1. conversion of adsorbed CH3OH to adsorbed CH3O plus adsorbed hydrogen on Ru(0001) covered beforehand by 1.3 DMBD per nm², 1.59 nm² cell, dmbd: 2,3-dimethylbutadiene: harmonic transition-state theory on optB88-vdW//rev-vdW-DF2 (remark: the same calculation in rev-vdW-DF2 missed its lab check on clean surfaces' barriers; any barrier to entering the layer is left out) log10 of the unblocked reaction probability per gas-surface encounter at 300 °C (no blocking by the layer) -1.3
2. reaction Si2H6* → 2 SiH3* on Ir(111) precovered with 2.5 Me-amd per nm², 1.61 nm² cell, Me-amd: N,N'-dimethylacetamidinate: harmonic transition-state theory on optB88-vdW//rev-vdW-DF2 (remark: the same calculation in rev-vdW-DF2 missed its lab check on clean surfaces' barriers; the path may rise further; any barrier to entering the layer is left out; only an estimate, as no saddle converged) log10 of the unblocked reaction probability per gas-surface encounter at 300 °C (no blocking by the layer) -4.7
3. reaction Mo(CH2CHCH2)Cp(CO)2* → Mo(CH2CCH2)Cp(CO)2* + H* on Mo(321) precovered with 10.8 O per nm², periodic surface cell of 1.67 square nanometres: harmonic transition-state theory on r2SCAN+rVV10//rev-vdW-DF2 (remark: the same calculation in rev-vdW-DF2 missed its lab check on clean surfaces' barriers; may be too fast, as any rise to the separated fragments isn't counted) log10 of the unblocked reaction probability per gas-surface encounter at 300 °C (no blocking by the layer) -7.3
4. CH3OH(a) → CH2OH(a) + H(a) on the Rh(211) surface with a preadsorbed chlorine density of 5.6 atoms/nm², periodic surface cell of 1.07 square nanometres: harmonic transition-state theory on r2SCAN+rVV10//rev-vdW-DF2 (remark: the same calculation in rev-vdW-DF2 missed its lab check on clean surfaces' barriers; the barrier may be too high, as the path starts above the reactants' lowest state; any barrier to entering the layer is left out; the slab's lower magnetic state isn't used) log10 of the unblocked reaction probability per gas-surface encounter at 300 °C (no blocking by the layer) -1.9